Ni3Ti-type Pt3Ti / vdW-DF2 / DOS within ~0.4 eV of EF 0.618 states/eV per atom
Ca7Bi3O2 (I4/mmm), +2.4% biaxial strain in the (001) plane / DFT (LDA) / DOS within ~0.4 eV of EF 0.523 states/eV per atom
CoGeW (Pnma) / OFR2 / DOS within ~0.4 eV of EF 0.684 states/eV per atom
CrPd2 (P21/m), +2.4% biaxial strain in the (001) plane / DFT-PBEsol / DOS within ~0.4 eV of EF 1.124 states/eV per atom / maximum spin magnetic moment on a single atom 2.837 Bohr magnetons / strain energy Es 10.00 meV per atom / average in-plane normal stress (+ tensile, − compressive) 4.446 GPa
La3CdO4 (R-3m), on the lattice of Cm3CdO4 / DFT-HSE06 / DOS within ~0.4 eV of EF 0.258 states/eV per atom
Fe2MnNi2Pd (Pmmm), at 3 GPa / DFT-r2SCAN / DOS within ~0.4 eV of EF 0.612 states/eV per atom / maximum spin magnetic moment on a single atom 3.508 Bohr magnetons
Al2Ru (P4/mmm) / OFR2 / DOS within ~0.4 eV of EF 0.395 states/eV per atom
C4Pb7Si (P3m1) / rev-vdW-DF2 / DOS within ~0.4 eV of EF 0.317 states/eV per atom
TiSn2 (Fddd) / DFT-r2SCAN / DOS within ~0.4 eV of EF 0.665 states/eV per atom / Voigt–Reuss–Hill shear modulus 37.21 GPa / polycrystalline Young's modulus (Hill) 95.05 GPa / Poisson's ratio (Voigt–Reuss–Hill average) 0.277 / longitudinal sound velocity vl (polycrystalline) 4.141 km/s / isotropic aggregate VS 2.299 km/s
HfSi3Ti2 (C2/c) / DFT (LDA) / DOS within ~0.4 eV of EF 0.432 states/eV per atom
WPSe5 (C2/c) / optPBE-vdW / DOS within ~0.4 eV of EF 0.448 states/eV per atom
InPd3Sb6Sn2 (R-3) / DFT-r2SCAN / DOS within ~0.4 eV of EF 0.505 states/eV per atom